{"formula": "Au2RhIn", "sg": "P4/mmm", "xc": "r²SCAN, quasi-harmonic to first order", "r²SCAN orientation-averaged coefficient of linear thermal expansion at 300 K [ppm/°C]": 14.5, "linear thermal expansivity α averaged from 300 K to 1000 K using the r2SCAN meta-GGA [ppm/°C]": 14.7, "mode-averaged Grüneisen parameter at 300 K calculated with the r²SCAN functional": 2.88, "thermal pressure coefficient αK_T at 300 K calculated with r²SCAN [MPa/K]": 6.87, "r2SCAN lattice thermal expansion coefficient (1/a)(da/dT) at 300 K [ppm/°C]": 14.7, "α_b (300 K, r2SCAN) [ppm/°C]": 14.7}